| crystal | symmetry | functional | compression modulus [GPa] |
|---|---|---|---|
| beryllium tungstate | P-43m | r²SCAN+U | 171 |
| K5Li2Sr2Te3 | P-3m1 | DFT-PBEsol | 9 |
| bismuth oxide iodate | Pca2₁ | r²SCAN+rVV10 | 68 |
| LuYGaSbO₇ | P4₁22 | DFT-r2SCAN | 192 |
| MgGa | P4₂/mnm | DFT-r2SCAN | 44 |
| Sr₁₈NiTi₆Si₂O₃₆ | Fmmm | DFT-r2SCAN | 135 |
| MgHgSi | F-43m | DFT-r2SCAN | 61 |
| KYHf₂N₄ | R-3m | DFT-r2SCAN | 146 |
| CsScP₂Se₆ | P312 | r²SCAN+rVV10 | 21 |
| MgSnAsP | I2₁2₁2₁ | r²SCAN+rVV10 | 59 |
| ordered CuMgHg₁.₅Cd₀.₅GaTe₅ | C2 | r²SCAN+rVV10 | 47 |
| La2Ti2O7 | P21 | DFT-PBEsol | 149 |